Calculated properties

| Formula | Symmetry | Case | Method | Result |
|---|---|---|---|---|
| In₂SeI₄ | I4/mmm, No. 139 | - | optB88-vdW | lowest optical phonon frequency at Γ (imaginary shown as negative) 15.65 cm^-1 |
| filled beta-cristobalite-type TaCsN₂ | - | - | HSE06+BSE | real part of the complex refractive index at 589 nm with excitonic effects 2.802 |
| KIF₂ | P6₃/mmc, No. 194 | - | DD-r2SCANH+SOC | calculated band gap 5.05 eV |
| Sn₅Ge₄Si₃ | P3m1, No. 156 | - | PET-MAD-S 1.6 (machine-learned potential) | bulk modulus K 56 GPa |
| Hg₂Cd₆Se₅Te₃ | P3m1, No. 156 | - | PBEsol | volume per atom 30.5 A^3/atom |
| Hg₂CdMg₂Te₅ | R3m, No. 160 | - | PBEsol | Hill shear modulus 12.70 GPa; Hill Young's modulus E_H 34.38 GPa; c11 58.83 GPa; c12 33.40 GPa; c13 26.66 GPa |
| Ba₃As₂O₈ | R3̄m, No. 166 | - | HSE06 | calculated band gap 6.28 eV |
| ZrHf₂S₂Se₄ | C2/m, No. 12 | ε_biax = -1% in the (001) plane | PET-OMat-S+D3(BJ) (machine-learned potential) | volume per atom 23.2 A^3/atom |